Calculations on a Ga atom (bonded to 6 O; to 5 O without the defect; 3.88 Å from the defect) at an O vacancy holding one H (charge -1; as H on metal; the missing O was bonded to 3 In and 1 Ga; nearest metals Ga at 1.8 Å, In at 2.2 Å, In at 2.4 Å, In at 2.7 Å and Ga at 2.8 Å) in amorphous In-Ga mixed oxide with a molar In-to-Ga ratio of 1:2 with HSE06 on r2SCAN geometries (remark: such values missed their lab check; a learned potential made the glass; metals trap two of the electrons, and in HSE06 such forms are almost never as stable as charge +1; includes a lasting rearrangement of the glass) yield a ⁷¹Ga NMR quadrupolar coupling parameter C_Q of -11.0 MHz. Calculations on a Ga atom (bonded to 5 O; to 6 O without the defect; 3.38 Å from the defect) at an O vacancy holding one H (charge +1; as H on metal; the missing O was bonded to 3 Ga; nearest metals Ga at 1.7 Å, Ga at 1.8 Å, Ga at 2.6 Å, Ga at 3.3 Å and Ga at 3.4 Å) in amorphous Ga-Zn oxide (Ga:Zn = 5:1) with r2SCAN meta-GGA (remark: such values missed their lab check; a learned potential made the glass; includes a lasting rearrangement of the glass) yield a ⁷¹Ga NMR quadrupolar coupling parameter C_Q of 24.2 MHz and an electric field gradient asymmetry parameter of 0.74. With r2SCAN meta-GGA, we obtain for a Ga atom (bonded to 5 O; to 4 O without the defect; 2.72 Å from the defect) at interstitial H (charge -1; as a hydroxyl; nearest metals Ga at 2.5 Å, Zn at 2.6 Å, Ga at 2.7 Å, Zn at 2.7 Å and Zn at 2.9 Å) in amorphous Ga-Zn oxide (Ga:Zn = 2:1) (remark: such values missed their lab check; a learned potential made the glass; metals trap two of the electrons; includes a lasting rearrangement of the glass) a ⁷¹Ga NMR quadrupolar coupling parameter C_Q of -23.0 MHz and an electric field gradient asymmetry parameter of 0.39.